First-principles data

Calculations on the open step along [1-100] on the (0001) surface of Ti (P6_3/mmc) (unreconstructed, one layer high, from the vicinal (11-29) surface with terraces 6.5 Å wide, mean of two alternating steps) with PBEsol (remark: the same calculation in r2SCAN+rVV10 missed its lab check) yield a step formation energy per period of 517 meV and a step formation energy per length of 102.9 meV/Å.
With r2SCAN+rVV10 on rescaled PBEsol geometries, we obtain for the step along [010] on the (100) surface of Ni (Fm-3m) (unreconstructed, one layer high, from the vicinal (701) surface with terraces 12.1 Å wide) (remark: this method missed its lab check) a step formation energy per period of 379 meV and a step formation energy per length of 109.2 meV/Å.
With RPBE on rescaled PBEsol geometries, we obtain for the step along [010] on the (100) surface of Pt (Fm-3m) (unreconstructed, one layer high, from the vicinal (501) surface with terraces 9.8 Å wide) (remark: the same calculation in r2SCAN+rVV10 missed its lab check) a step formation energy per period of 128 meV and a step formation energy per length of 32.0 meV/Å.
Calculations on the open step along [11-2] on the (111) surface of NiSi2 (fluorite structure, unreconstructed, terrace ending in a whole Si-Ni-Si layer, one layer high, from the vicinal (375) surface with terraces 9.5 Å wide, second lowest-energy edge termination in PBEsol at midway chemical potentials, whose least coordinated atom is Si with 5 neighbours, stoichiometric) with PBEsol (remark: the same calculation in r2SCAN+rVV10 missed its lab check) yield a step formation energy per period of 1200 meV and a step formation energy per length of 181.7 meV/Å.